Computed values

Formula  Space group  System  Theory  Remark  Result
HCOOH* decomposition to COOH* + H* over Rh(211) in the presence of coadsorbed ethylcyclopentadienyl (EtCp) at 1.7 nm⁻²  -  A = 1.78 nm²  RPBE//rev-vdW-DF2  -  activation barrier relative to the adsorbed reactant 0.19 eV; Ea,rev (from separately adsorbed products) 0.88 eV
reaction Ni(tmeda)Cl2* → Ni(tmeda)Cl* + Cl* on Ni/Si-terminated NiSi(111) precovered with 2.6 N(CH3)2 per nm²  -  1.54 nm² cell, tmeda: tetramethylethylenediamine  harmonic transition-state theory on RPBE//rev-vdW-DF2  the barrier may be too high, as the path starts above the reactants' lowest state; any barrier to entering the layer is left out; may be too fast, as any rise to the separated fragments isn't counted; may be bound too weakly, as this method favours another spin  log10 of the reactive sticking coefficient at 300 °C, neglecting site blocking by the layer -28.4
cation-codoped polar orthorhombic HfO2 containing La (6.25% of cation sites) and Nb (6.25% of cation sites)  -  -2% biaxial strain relative to the polar phase's (001) plane, lowest-energy orientation for this phase, one Hf28La2Nb2O64 SQS cell  r2SCAN  not checked against measurements  ΔE relative to the polar Pca2_1 film -20.6 meV per formula unit
AlInP2  P-4m2  substitutional boron impurity at the aluminum site, atoms exchanged with reservoirs of the pure elements  r²SCAN with HSE06 band edges  not checked against measurements  defect formation enthalpy with the Fermi energy at midgap 2.28 eV; lowest-formation-energy charge state at midgap 0.00 e
α-quartz SiO2(0001) with 9.7 geminal silanols per nm²  -  etch step (*O)SiF3 + HCl(g) + NH3(g) → *OH + NH3(g) + SiClF3(g) (HCl breaking the last Si-O back bond, with NH3 as the proton's relay; once the site has reacted with 1 HF), 1.44 nm² cell  r²SCAN+rVV10  the saddle covers only a later part of the step  ZPE correction to the transition-state energy relative to the separated reactants 0.23 eV
the reaction NH3* → NH2* + H* on Ru(10-15) precovered with 1.8 acac per nm²  -  1.69 nm² cell, acac: acetylacetonate  harmonic transition-state theory on RPBE//rev-vdW-DF2  -  log10 of the forward rate constant in s⁻¹ at 200 °C 1.1; log10 of the forward rate constant in s⁻¹ at 300 °C 3.1; log10 of the forward rate constant in s⁻¹ at 400 °C 4.6; log10 of the reverse rate constant in s⁻¹ at 300 °C, per site at unit coverages 1.3
gaseous C6F5  -  name: pentafluorophenyl radical  binary-encounter-Bethe (BEB) theory on G0W0 levels//ωB97X-D3(BJ)  not checked against measurements  kiz (Maxwellian, Te = 2 eV) 1.8e-16 m³/s; kiz (Maxwellian, Te = 3 eV) 1.6e-15 m³/s; kiz (Maxwellian, Te = 5 eV) 1.2e-14 m³/s; kiz (Maxwellian, Te = 10 eV) 7.6e-14 m³/s
a-InGaZnO (In:Ga:Zn = 3:1:1)  -  In atom (bonded to 5 O; 3.98 Å from the defect) at an O vacancy with one H 3.9 Å away (charge -1; as H on metal; the missing O was bonded to 2 In and 1 Zn; the metals nearest to the vacant site are Ga at 1.1 Å, Zn at 1.8 Å, Zn at 2.0 Å, In at 3.3 Å and Zn at 3.4 Å)  r2SCAN  such values missed their lab check, which had only other elements; a learned potential made the glass; it may ionize in a larger cell; metals trap two of the electrons, and in HSE06 such forms are almost never as stable as charge +1; the sign means little, as η is near 1  quadrupole coupling constant C_Q of ¹¹⁵In -218 MHz; quadrupolar asymmetry 0.92
wurtzite GaN  P63mc  Cd on Ga's site next to Sc on Ga's site, charge 0, spin 1/2, about Cs symmetry, nucleus: Cd with 4 N at 2.14 to 2.28 Å, part of the defect, 2.28 Å from the atom with the most spin  HSE06  the isotropic part lacks core polarization  Fermi contact coupling constant of ¹¹¹Cd 435 MHz; axial hyperfine parameter b of ¹¹¹Cd (defined by A∥ = a + 2b) -47.9 MHz
gas-phase dissociation CoCp(N2) → CoCp + N2  -  -  CCSD(T)//ωB97X-D3(BJ)  not checked against measurements; some of this molecule's thresholds have a large triples correction  0 K bond dissociation energy 1.08 eV
a-InGaZnO (In:Ga:Zn = 3:2:1)  -  O atom (neighbours In at 2.06 Å (which has 5 O), In at 2.07 Å (6 O), In at 2.13 Å (5 O)), undefected host, quenched structure no. 6, broadening width 1 eV, energies corrected to reproduce the experimental peak in ZnO  r²SCAN with a full core hole  such values missed their lab check; a learned potential made the glass  O K-edge absorption onset at a cross section of 0.25 Mb 531.48 eV; intensity-weighted mean energy of the O K-edge absorption (528–548 eV) 538.24 eV; O K-edge XAS peak position (1st of 3 peaks) 533.0 eV; O K-edge XAS peak position (peak 2 of 3) 536.6 eV; energy of the 3rd of 3 peaks in the O K-edge XAS spectrum 538.6 eV
Ag atom dissolved interstitially in amorphous Zn2SiO4  -  q = -1 e, Fermi level in mid-gap, arithmetic mean over the global-minimum sites of the cells  HSE06 on r²SCAN geometries  not checked against measurements; a learned potential made the glass  solution energy relative to a free Ag atom 1.02 eV